{"formula": "amorphous Ga2O3", "case": "Ga atom (neighbours O at 1.86, 1.86, 1.89 and 1.90 Å; nearest metal Ga at 2.90 Å; 2.35 Å from the defect) at interstitial H (charge 0; as a hydroxyl; nearest metals Ga at 2.4 Å, Ga at 2.6 Å, Ga at 2.6 Å, Ga at 3.2 Å and Ga at 3.2 Å)", "xc": "LAK on r2SCAN geometries", "remark": "not checked against measurements; a learned potential made the glass; the isotropic part lacks core polarization; this form is never the stable one in HSE06", "Ga-69 isotropic HFCC [MHz]": 58.9, "smallest-magnitude principal value of the ⁶⁹Ga hyperfine tensor [MHz]": 56.4, "principal value of A(⁶⁹Ga) with the second-largest magnitude [MHz]": 57.7, "⁶⁹Ga HFC tensor principal value of greatest magnitude [MHz]": 62.7}
{"formula": "amorphous-phase InGaZnO4", "case": "Ga atom (neighbours O at 1.86, 1.89, 1.89, 1.98 and 2.18 Å; nearest metal Zn at 2.91 Å; 4.01 Å from the defect) at interstitial H (charge 0; as H on metal; nearest metals Zn at 1.7 Å, Ga at 2.4 Å, In at 2.7 Å, Zn at 2.8 Å and Ga at 2.9 Å)", "xc": "LAK on r2SCAN geometries", "remark": "a learned potential made the glass; the structure isn't a minimum in HSE06; the isotropic part lacks core polarization; this form is never the stable one in HSE06", "Ga-69 isotropic HFCC [MHz]": -30.5, "smallest-magnitude principal value of the ⁶⁹Ga hyperfine tensor [MHz]": -27.9, "principal value of A(⁶⁹Ga) with the second-largest magnitude [MHz]": -31.7, "⁶⁹Ga HFC tensor principal value of greatest magnitude [MHz]": -32.1}